* 4H-SiC (space group P6₃mc) with 0.781% of the Si atoms replaced by N (3.8×10²⁰ cm⁻³), dopants: neutral and periodic, site: quasi-cubic, neighbors: 4 C, lattice: undoped r2SCAN, site symmetry: m, SOC: off: TASK on r2SCAN geometries (remark: not checked against measurements; another form is close in energy, and other methods may prefer it) calculated mean energy of the majority-spin N p level in the gap (above the valence band edge) 1.05 eV, calculated bottom of the majority-spin N p level in the gap (above the valence band edge) 0.93 eV, calculated top of the majority-spin N p level in the gap (above the valence band edge) 1.12 eV, filling of the majority-spin N p level in the gap 100 %, share on N of the majority-spin N p level in the gap 34 %
* Si(OEt)4 adsorbed on bare wurtzite ZnO(10-10), associative (non-dissociative) adsorption at 0.54 nm⁻²: r2SCAN+rVV10 (remark: not checked against measurements) adsorption energy (negative if bound) -2.91 eV
* gallium-doped ZrO2 in the polar Pca2_1 phase, Ga on 6.25% of cation sites with compensating V_O on 1.56% of O sites, Zr30Ga2O63 SQS (one configuration), (001) film strained biaxially by -1%, collective polarization reversal, anions crossing the cation planes, Pbcm-mediated: HSE06 on r2SCAN+rVV10 geometries (remark: not checked against measurements) switching barrier 150.8 meV per formula unit
* pristine Al(111) after an uptake of 7.3 F atoms nm⁻², recoil ejection of AlF from the surface, recoil: 9.413 eV to whole AlF, direction: outward normal, Al-F bonds to surface: 3, depth of group's Al below highest atom: 1.58 Å, cell: 0.83 nm², temperature: 0 K, one trajectory: r2SCAN molecular dynamics rise of the AlF (at 8.52 fs) 0.52 Å, rise of the AlF (at 19.58 fs) 1.06 Å, rise of the AlF (at 32.18 fs) 1.51 Å, rise of the AlF (at 53.89 fs) 2.03 Å, rise of the AlF (at 78.13 fs) 2.55 Å, rise of the AlF (at 104.22 fs) 3.04 Å
* RuTi (space group Pm-3m), Rh diffusion by exchange with a vacancy, substitutional on the Ru site, paired with V_Ru: optB86b-vdW on r2SCAN geometries (remark: not checked against measurements) solute-vacancy binding energy (positive if they attract) 0.07 eV
* reaction Hf(MeCp)2* → Hf(cyclo[C(CH2)CHCHCHCH])(MeCp)* + H* on Si-terminated HfSi(210) (axes b < c < a): r2SCAN+rVV10//rev-vdW-DF2 (remark: this method puts whole depositions too far uphill; an adsorbate's ring lies on the surface, and has nearly left its metal) reaction energy (each species adsorbed separately) -0.17 eV
* bare Ir(100), recoil ejection of Ir from the surface, kick along the outward normal to the Ir atom, which has 8 Ir-Ir bonds to the surface and is outermost, 1.18 nm² cell at 0 K, one trajectory after a recoil of 9.032 eV: r2SCAN molecular dynamics kinetic energy of the Ir along the normal (at 187.58 fs) 0.95 eV, kinetic energy of the Ir along the normal (at 247.58 fs) 0.67 eV
* an O vacancy with added F near the interface of HfO2/SiO2 on Si(001) (model 2), 0.0 Å into the Si from interface 1, the upper (001) face of Si against SiO2: r2SCAN meta-GGA (remark: one site in one model; the same calculation in HSE06 missed its lab check) transition level above valence band of Si (+1/-1) 0.56 eV
* OH-covered β-Ga2O3(010) (terminal hydroxyl density 5.8 nm⁻², bridging hydroxyl density 5.8 nm⁻²), surface Ga atom (bonded to 4 O, and to N of the adsorbate; 1.9 Å below the adsorbate-free surface's top heavy atom) beside the adsorbed product of the step OH* + NH3 → NH2* + H2O, at a coverage of 0.73/nm²: HSE06 ΔSCF on r2SCAN+rVV10 geometries (remark: its lab check passed, but had no case like this; the product may have lower forms) core-level Ga 2p3/2 binding-energy shift (relative to the substrate's own line) 0.01 eV
* gas-phase dissociation ZrH(iPr)3⁺ (rearranged) → ZrH(iPr)2 + iPr⁺: ωB97M-V//ωB97X-D3(BJ) (remark: not checked against measurements) dissociation energy at 0 K 3.08 eV
* beta-Si3N4, B–Si complex (B_Si–Si_N), on N bonded to 3 Si at 1.73 Å on average, magnetization 0 μB per cell at charge 0 and 1 μB per cell at charge -1: HSE06 hybrid DFT (remark: the same atoms are lower as another defect; one charge is never the lowest (negative U); such values missed their lab check) relaxation energy (charge 0, from the geometry of charge -1) 1.10 eV, Huang Rhys factor (charge 0, from the geometry of charge -1) 20, effective phonon energy (charge 0, along the 0/-1 configuration coordinate) 48 meV, relaxation energy (charge -1, from the geometry of charge 0) 1.45 eV, Huang Rhys factor (charge -1, from the geometry of charge 0) 38, effective phonon energy (charge -1, along the 0/-1 configuration coordinate) 34 meV
* an N dangling bond (backed by three Ga) with added Cl near the interface of Si3N4 on the polar faces of Al0.25Ga0.75N, 1.0 Å into the Al0.25Ga0.75N from interface 2, the N face, (000-1), of Al0.25Ga0.75N against Si3N4: HSE06 hybrid DFT (remark: one site in one model; a lower structure may be missing; the passivant also bonds to other atoms; the passivant doesn't stay bonded at the defect; the defect moves or rebonds away from this site; this method missed its lab check) transition level above valence band of Al0.25Ga0.75N (0/-2) 2.02 eV